First-principles data

Compound	Symmetry	System	Method	Remark	Result
SnSiO4	I-4m2	-	MACE-MPA-0 (machine-learned potential)	-	formation enthalpy -2.11 eV/atom
Li2SrGeS4	I-42m	-0.8% biaxial strain in the (001) plane	LDA	-	min. optical phonon freq. at Γ (imag. as negative) 106.3 cm⁻¹; direction-averaged optical dielectric constant 5.342; orientationally averaged refractive index in the long-wavelength limit 2.311
HfO6Pb2Zr	#107	-	LAK	-	atomic volume 14.8 Å³/atom
BaO6SrZr2	#38	-	rigid-ion Morse (force field)	doubtful	atomic volume 14.6 Å³/atom